With r2SCAN+rVV10, we obtain for t-Hf₀.₅Zr₀.₅O₂:Zn (P42/nmc) with 9.38% Zn on the cation sublattice and 4.69% charge-compensating V_O on the O sublattice (stress-free, one quasi-random Zr15Hf14Zn3O61 cell) (remark: not checked against measurements; the tetragonal cell is distorted, and is tetragonal only on average) a direction-averaged optical permittivity of 4.80.